Simulation summary

Ga7AlSe5S3 in P3m1, No. 156, pressure: 3 GPa; r²SCAN; calculated bandgap energy: 1.29 eV
ZnGeTe in P3m1, No. 156; rSCAN; calculated bandgap energy: 0.00 eV
Ru2RhNiAl4 in P4mm; mBEEF; calculated bandgap energy: 0.00 eV
GaAl3SbAs3 in P3m1, No. 156; M06; calculated bandgap energy: 1.25 eV